Calculations on U2VS6 (P2_1/c, monoclinic) with r²SCAN yield an intraband plasma frequency of 0.57 eV, a r.m.s. Fermi speed of 0.77 ×10⁵ m/s, an electrical resistivity times electron MFP of 127 ×10⁻¹⁶ Ω m², a smallest principal plasma frequency of 0.36 eV, a Drude plasma energy (maximum over directions) of 0.66 eV and a best-axis ρλ of 97.8 ×10⁻¹⁶ Ω m².